Simulation summary

ScAl7N8 [Cm], Er on Sc's site, an ordered alloy
functional: r2SCAN
Bader charge of the Er atom (defect charge 0): 1.88 e

ferroelectric LiO3Ta [R3c, #161], Er_Li
functional: r2SCAN
Bader charge of the Er atom (defect charge +2): 2.19 e